PBEsol run on Hf3Ti3Te4Se2 (R32), 1 + 1 superlattice finished: formation enthalpy = -0.87 eV per atom
PET-OMat-S (machine-learned potential) run on MgZrNi4 (F-43m) finished: formation enthalpy = -0.42 eV per atom
PBEsol run on Zn₃Cd₃SeSTe₄ (P1, triclinic), 2 + 2 superlattice finished: formation enthalpy = -0.43 eV per atom
PBEsol run on CuNiLaSi₂ (P4/nmm, tetragonal) finished: formation enthalpy = -0.75 eV per atom
PBEsol run on PtRh₃ (I4/mmm, tetragonal) finished: formation enthalpy = -0.02 eV per atom
r²SCAN run on Rb4ZnCdPbSn (Cm) finished: formation enthalpy = -0.25 eV per atom
PBEsol run on CuNi₃Ca₂SiGe (P3m1, trigonal), 2 + 2 superlattice finished: formation enthalpy = -0.47 eV per atom
HSE06 run on HfCoB3 (Cmcm) (remark: doubtful: it includes the strain energy of another functional's geometry) finished: formation enthalpy = -0.59 eV per atom
vdW-DF2 run on MoCrP₂ (P6̄m2, hexagonal), 4 + 4 superlattice (remark: doubtful: it includes the strain energy of another functional's geometry) finished: formation enthalpy = -0.23 eV per atom
r2SCAN+D3(BJ) run on WNbS₄ (R3̄m, rhombohedral), 1 + 1 superlattice finished: formation enthalpy = -0.94 eV per atom
HSE06 run on Fe₃Ge (Pm3̄n, cubic) finished: formation enthalpy = -0.12 eV per atom
BEEF-vdW run on CuMoNbTi (Pmmm, orthorhombic), 1 + 1 superlattice finished: formation enthalpy = -0.06 eV per atom
r²SCAN run on Ni₂MnHfLu (Pmmm, orthorhombic), 1 + 1 superlattice finished: formation enthalpy = -0.35 eV per atom
PBEsol run on CoIrMo₂ (I4/mmm, tetragonal) finished: formation enthalpy = -0.15 eV per atom
r²SCAN run on ordered HfZrCSe₀.₅S₀.₅ (P3m1, trigonal), 2 + 2 superlattice finished: formation enthalpy = -1.47 eV per atom
PBEsol run on BaCaAg4 (Pmma), 2 + 2 superlattice finished: formation enthalpy = -0.21 eV per atom
PBEsol run on Mo₆Nb₄TiTa (Cmmm, orthorhombic), 1 + 1 superlattice finished: formation enthalpy = -0.13 eV per atom
HSE06 run on Al₆N₃P₂As (Pm, monoclinic) (remark: doubtful: it includes the strain energy of another functional's geometry) finished: formation enthalpy = -0.83 eV per atom
r2SCAN+D3(BJ) run on SrCaVO3 (P2/c), 2 + 2 superlattice (remark: not the ground state; doubtful: it includes the strain energy of another functional's geometry) finished: formation enthalpy = -2.77 eV per atom
N12 run on CuIn2AsS2 (I-4m2) finished: formation enthalpy = -0.31 eV per atom
TM run on TaNb2SiGe (Cmmm), 2 + 2 superlattice (remark: doubtful: it includes the strain energy of another functional's geometry) finished: formation enthalpy = -0.68 eV per atom
PET-OMat-S (machine-learned potential) run on Mg5Cd5Y2 (Pmmm), 1 + 1 superlattice finished: formation enthalpy = -0.18 eV per atom
r²SCAN run on AgLi₂Sb (F4̄3m, cubic) finished: formation enthalpy = -0.52 eV per atom
PET-MAD-S 1.6 (machine-learned potential) run on Au₂CuLa (Cmcm, orthorhombic) finished: formation enthalpy = -0.52 eV per atom
r2SCAN+rVV10 run on Ni₂YSiGe (Pma2, orthorhombic), 2 + 2 superlattice finished: formation enthalpy = -0.81 eV per atom
LDA run on Al₃RuNi (Cmmm, orthorhombic), 1 + 1 superlattice (remark: doubtful: it includes the strain energy of another functional's geometry) finished: formation enthalpy = -0.58 eV per atom
PBEsol run on AgKBr₂ (Pmmm, orthorhombic), 3 + 3 superlattice finished: formation enthalpy = -1.07 eV per atom
PBEsol run on AgYGe (P6₃/mmc, hexagonal) finished: formation enthalpy = -0.65 eV per atom
SOGGA run on Cu₄RhTi (F4̄3m, cubic) finished: formation enthalpy = -0.17 eV per atom
PBEsol run on NiCuRh₈ (P4/nmm, tetragonal), 2 + 2 superlattice finished: formation enthalpy = 0.04 eV per atom
LAK run on NbIr3 (P63/mmc) (remark: doubtful: it includes the strain energy of another functional's geometry) finished: formation enthalpy = -0.71 eV per atom
PBEsol run on GaNi₄FeMnSi (P4/mmm, tetragonal), 1 + 1 superlattice finished: formation enthalpy = -0.32 eV per atom